Calculations on the 119Sn nuclear gamma resonance (NGR) spectrum of HfSnTa₂ (P2₁/m) with DFT (r2SCAN) yield a Sn isomer shift δ (vs. CaSnO₃ or SnO₂) of 1.58 mm/s, an electric quadrupole splitting at the tin nucleus of 0.24 mm/s, a Sn-site V_zz of 2.55 ×10²¹ V/m² and an electric field gradient asymmetry η at the tin nucleus of 0.97. Calculations on the 119Sn nuclear gamma resonance (NGR) spectrum of CuSSe₂SnY (Cmcm) with DFT (r2SCAN) yield a Sn isomer shift δ (vs. CaSnO₃ or SnO₂) of 4.01 mm/s, an electric quadrupole splitting at the tin nucleus of 0.35 mm/s, a Sn-site V_zz of -4.24 ×10²¹ V/m² and an electric field gradient asymmetry η at the tin nucleus of 0.15. Calculations on the 119Sn nuclear gamma resonance (NGR) spectrum of NiPdRhSn (I-4m2) with DFT (r2SCAN) yield a Sn isomer shift δ (vs. CaSnO₃ or SnO₂) of 1.36 mm/s, an electric quadrupole splitting at the tin nucleus of 0.36 mm/s, a Sn-site V_zz of -4.28 ×10²¹ V/m² and an electric field gradient asymmetry η at the tin nucleus of 0.19. With DFT (r2SCAN), we obtain for the 119Sn nuclear gamma resonance (NGR) spectrum of BLi₃O₇SiSn (P2₁/m) a Sn isomer shift δ (vs. CaSnO₃ or SnO₂) of 0.03 mm/s, an electric quadrupole splitting at the tin nucleus of -0.48 mm/s, a Sn-site V_zz of 5.71 ×10²¹ V/m² and an electric field gradient asymmetry η at the tin nucleus of 0.27. With r²SCAN+rVV10, we obtain for the 119Sn nuclear gamma resonance (NGR) spectrum of SbSn₃Te₄Y₈ (R-3m) a Sn isomer shift δ (vs. CaSnO₃ or SnO₂) of 1.86 mm/s, an electric quadrupole splitting at the tin nucleus of -0.10 mm/s, a Sn-site V_zz of 1.15 ×10²¹ V/m² and an electric field gradient asymmetry η at the tin nucleus of 0.28. Calculations on the 119Sn nuclear gamma resonance (NGR) spectrum of BiSbSnZn (R3m) with r²SCAN+rVV10 yield a Sn isomer shift δ (vs. CaSnO₃ or SnO₂) of 2.19 mm/s, an electric quadrupole splitting at the tin nucleus of 0.71 mm/s, a Sn-site V_zz of -8.62 ×10²¹ V/m² and an electric field gradient asymmetry η at the tin nucleus of 0.00. Calculations on the 119Sn Mössbauer spectrum of Ca2Cu2Sn (C2/c) with DFT (r2SCAN) yield a Sn isomer shift δ (vs. CaSnO₃ or SnO₂) of 1.68 mm/s, an electric quadrupole splitting at the tin nucleus of 0.09 mm/s, a Sn-site V_zz of -1.08 ×10²¹ V/m² and an electric field gradient asymmetry η at the tin nucleus of 0.28. Calculations on the 119Sn nuclear gamma resonance (NGR) spectrum of ordered CsSn₀.₂₅Ge₀.₇₅Cl₃ (Im-3m) with r²SCAN+rVV10 yield a Sn isomer shift δ (vs. CaSnO₃ or SnO₂) of 4.14 mm/s and an electric quadrupole splitting at the tin nucleus of 0.00 mm/s.